Nb2AsP (space group Imm2)
functional: MACE-MPA-0 (machine-learned potential)
wavenumber of the lowest-lying optical phonon at the Brillouin zone centre (negative if imaginary): 125.4 cm⁻¹

Cd2Cl3Br (space group P-6m2, No. 187)
functional: DFT (PBE)
wavenumber of the lowest-lying optical phonon at the Brillouin zone centre (negative if imaginary): -29.73 cm⁻¹

Hf3S4Se2 (space group P-3m1, No. 164), (0001)-plane biaxial strain: -1%
functional: rev-vdW-DF2
wavenumber of the lowest-lying optical phonon at the Brillouin zone centre (negative if imaginary): 20.32 cm⁻¹

alpha-quartz SiO2 (space group P3221), +1% uniaxial strain along [1-100]
functional: non-SCC DFTB (tight binding)
wavenumber of the lowest-lying optical phonon at the Brillouin zone centre (negative if imaginary): 106.8 cm⁻¹

Co2PtNi (space group P4/mmm, No. 123)
functional: EAM (force field)
wavenumber of the lowest-lying optical phonon at the Brillouin zone centre (negative if imaginary): 150.5 cm⁻¹

Al4SbAs3 (space group Amm2)
functional: GFN1-xTB (tight binding)
wavenumber of the lowest-lying optical phonon at the Brillouin zone centre (negative if imaginary): -37.68 cm⁻¹

Ti2NBr (space group P-6m2, No. 187), (0001)-plane biaxial strain: +1%
functional: DFT (PBEsol)
wavenumber of the lowest-lying optical phonon at the Brillouin zone centre (negative if imaginary): 162.6 cm⁻¹

Cd3Se2Te (space group P3m1, No. 156), (0001)-plane biaxial strain: +1%
functional: DFT-LDA
wavenumber of the lowest-lying optical phonon at the Brillouin zone centre (negative if imaginary): 27.50 cm⁻¹